First-principles data

crystal & symmetry & system & theory & remark & result \\
\hline
B$_4$P$_3$N & P-43m, #215 & - & DFT (PBEsol) & - & hole mass (harmonic mean over directions) 0.273 m_e \\
LaLuY$_2$O$_6$ & Cm, #8 & - & r2SCAN meta-GGA & doubtful & hole mass (harmonic mean over directions) 1.201 m_e \\
MoTeSe & C2/m & sheet, 1 layer & GLLB-SC & - & hole mass (harmonic mean over directions) 0.655 m_e \\
ordered AlIn$_{0.5}$Ga$_{0.5}$O$_3$ & R3, #146 & - & DFT (PBE) & doubtful & hole mass (harmonic mean over directions) 1.732 m_e \\
Y$_3$Ga$_2$InN$_6$ & Cm, #8 & - & DFT (PBEsol) & - & hole mass (harmonic mean over directions) 0.683 m_e \\
Ga$_2$AlP$_2$As & P3m1, #156 & - & DFT (PBEsol) & - & hole mass (harmonic mean over directions) 0.224 m_e; shear modulus (Hill average) 47.44 GPa; Young's modulus (Hill average) 118.8 GPa; elastic constant C11 151.3 GPa; elastic constant C12 47.98 GPa \\
ordered CdAl$_{0.5}$Ga$_{1.5}$S$_4$ & C2, #5 & - & mBJ & doubtful & hole mass (harmonic mean over directions) 0.879 m_e \\
TiBr$_2$Cl$_2$ & C2, #5 & - & r²SCAN+D3(BJ) & doubtful & hole mass (harmonic mean over directions) 1.758 m_e \\
YGaO$_3$ & R3c, #161 & - & DFT (PBEsol) & - & hole mass (harmonic mean over directions) 2.747 m_e \\
ordered MoS$_{1.25}$Te$_{0.5}$Se$_{0.25}$ & Pm, #6 & - & r2SCAN meta-GGA & - & hole mass (harmonic mean over directions) 0.865 m_e \\
InGaSSe & R3m & - & DFT-LDA & - & hole mass (harmonic mean over directions) 0.242 m_e \\
titanium orthosilicate & I4$_1$md, #109 & - & revPBE & - & hole mass (harmonic mean over directions) 1.687 m_e \\
AlNbO4 & Cmc21 & - & r²SCAN+rVV10 & doubtful & hole mass (harmonic mean over directions) 1.343 m_e \\
ordered Cd$_{0.25}$Zn$_{0.75}$O & Cm, #8 & - & WC & doubtful: the gap is so narrow that the bands may be inverted & hole mass (harmonic mean over directions) 0.194 m_e \\
2H-lead iodide & - & 2D form, 3 layers & PBE+D3(BJ) & doubtful & hole mass (harmonic mean over directions) 6.127 m_e \\
ordered In$_{0.75}$Ga$_{0.25}$Se$_{0.75}$S$_{0.25}$ & Pm, #6 & 2D form, 1 layer & DFT-LDA & doubtful & hole mass (harmonic mean over directions) 4.956 m_e \\
ordered MoS$_{0.75}$TeSe$_{0.25}$ & Pm, #6 & - & rev-vdW-DF2 & - & hole mass (harmonic mean over directions) 1.630 m_e; energy of mixing from Mo4S3Te5 and Mo4S3Se5 in the Pm structure 10.28 meV/atom \\
MgCdZn3Se5 & Imm2 & - & DFT (PBEsol) & - & hole mass (harmonic mean over directions) 0.289 m_e; shear modulus (Hill average) 21.56 GPa; Young's modulus (Hill average) 57.61 GPa; Poisson's ratio (Hill average) 0.336; longitudinal speed of sound in a polycrystal 4.184 km/s \\
ordered Bi$_2$Se$_{1.5}$S$_{1.5}$ & P2/m, #10 & - & PW91 & - & hole mass (harmonic mean over directions) 0.201 m_e \\
cesium strontium chloride & Cmcm, #63 & - & PBE+D3 & - & hole mass (harmonic mean over directions) 1.619 m_e \\
Ba$_2$SrTi$_3$O$_9$ & P-3m1, #164 & - & LAK & - & hole mass (harmonic mean over directions) 1.216 m_e \\
NaLiCu$_2$TiSe$_4$ & P-42m, #111 & - & DFT (PBE) & doubtful & hole mass (harmonic mean over directions) 0.702 m_e \\
Au2SbAsO8 & C2 & - & DFT (PBE) & - & hole mass (harmonic mean over directions) 1.997 m_e \\
ZrSn2Se3S3 & - & sheet & DFT (PBE) & - & hole mass (harmonic mean over directions) 0.328 m_e \\